Simulation summary

the aqueous complexation reaction [In(H2O)6]³⁺ + C2H4NO2⁻ = [In(C2H4NO2)(H2O)4]²⁺ + 2 H2O (ligand, in any protonation state: acetohydroxamate) was studied in ωB97M-V/SMD//B3LYP-D4 with no outer waters (remark: this method missed its lab check; the method's mean absolute error on like measurements is 8.1 log units), where its log10 of the binding constant at 25 °C equals 23.3 and its standard Gibbs energy of reaction at 25 °C equals -132.9 kJ/mol.
A vacant zinc site next to antisite gallium on the zinc sublattice in ZnGaInO4 (P2/m) (Ga and Zn ordered in rows, charge 0, spin 1/2, about Cs symmetry, nucleus: Ga with 5 O at 1.86 to 2.15 Å, 4.47 Å from the atom with the most spin, mean of 2 alike) was studied in HSE06 hybrid DFT (remark: this charge is never the stable one), where its quadrupole coupling eQVzz/h of ⁶⁹Ga equals 14.2 MHz, its field-gradient asymmetry η equals 0.24 and its net spin on the atom (in its Voronoi cell) equals 0.000 electrons.
Within HSE06 on r2SCAN+rVV10 geometries, Pbcn-phase HfO2 with Ba substituting 3.12% of the cations, compensated by O vacancies at 1.56% of O sites (coherent with the (001) plane of the polar phase at 0% biaxial strain, in its own most stable orientation, one SQS supercell (Hf31BaO63)) (remark: not checked against measurements) is found to have a highest filled level relative to the polar Pca21 film's (aligned at the anions) of -0.27 eV and a lowest empty level relative to the polar Pca21 film's (aligned at the anions) of -0.25 eV.
Within r2SCAN+rVV10, a substrate-free ZrO2 film with a thickness of 8 cation layers, cut parallel to the (001) plane of the polar Pca21 crystal (without surface passivation, polar axis along [001], surfaces designated by the film's polarization as cut) (remark: not checked against measurements; the film left that phase as it relaxed, and what it became depends on the search) is found to have an effective coordination number in cation layer 1 (counted from the polarization's positive face) of 4.8, an effective coordination number in cation layer 2 (counted from the polarization's positive face) of 6.2, an effective coordination number in cation layer 3 (counted from the polarization's positive face) of 6.5, an effective coordination number in cation layer 4 (counted from the polarization's positive face) of 6.6, an effective coordination number in cation layer 5 (counted from the polarization's positive face) of 6.5 and an effective coordination number in cation layer 6 (counted from the polarization's positive face) of 6.3.
The reaction N-H* + Ru(EtCp)(NC4H4) → N-Ru(EtCp)* + pyrrole (Ru(EtCp)(NC4H4) = (ethylcyclopentadienyl)(pyrrolyl)ruthenium) at a full inhibitor layer of acetylacetone (enol) (bound by Hacac + NH2* → C5H7O2* + NH3; 3.4 per nm²), less one molecule per cell, on a-Si3N4 with 4.3 NH2/nm² and 4.3 NH/nm² (1.16 nm² slab cell, gas phase at 10 Pa) was studied in transition-state theory on rev-vdW-DF2//r2SCAN+rVV10 (remark: not checked against measurements; its edge-sharing tetrahedra may be unusually reactive; one patch of a glass that a learned potential made; the slab has a lower form; with estimated vibrations), where its Arrhenius activation energy of the reaction from the adsorbed state (250 °C) equals 2.34 eV, its log10 of the rate constant of the reaction from the adsorbed state in s⁻¹ (250 °C) equals -10.3, its log10 of the reverse rate constant in s⁻¹ (250 °C) equals 9.9 and its log10 of the reaction probability per collision (250 °C) equals -22.4.
Randomly distributed substitutional Si on Ni sites in NiSi (Pnma) (6.2 defects per 100 lattice sites, i.e. 12% of the Ni sublattice) was studied in DFT (PBEsol) (remark: a cell changed shape, which a film might not allow), where its typical distance from Ni to the nearest Ni equals 2.54 Å, its typical distance from Ni to the nearest Si equals 2.28 Å and its typical distance from Si to the nearest Si equals 2.52 Å.
Antisite disorder in TiAl (P4/mmm) (long-range order parameter 0.90, where 1 is ordered and 0 random, atoms at rest, averaged over directions) was studied in PBEsol + Kubo-Greenwood (remark: not checked against measurements), where its residual resistivity equals 78.9 μΩ cm.
Within PBE0-D3(BJ)//ωB97X-D3(BJ), the gas-phase dissociative ionization e⁻ + GeHMeCl2 → GeMeCl2⁺ + H + 2 e⁻ (remark: not checked against measurements) is found to have a thermochemical threshold energy at 0 K of 10.94 eV.